Calculations on a Ga atom (bonded to 4 O; 2.85 Å from the defect) at an O vacancy (charge +2; the missing O was bonded to 2 Ga and 1 Zn; nearest metals Zn at 2.1 Å, Ga at 2.4 Å, Ga at 2.6 Å, Ga at 2.9 Å and Ga at 3.2 Å) in Ga-Zn-O in the amorphous phase (Ga:Zn at. ratio 5:1) with r²SCAN (remark: not checked against measurements; a learned potential made the glass; without the cell's charged background, about 0.2 eV higher per unit of positive charge; with the core hole its sign may differ) yield an initial-state Ga 1s binding-energy shift (relative to its element's mean in the defect-free film) of -0.01 eV and an initial-state Ga 1s binding-energy shift (relative to the same atom without the defect) of 0.12 eV.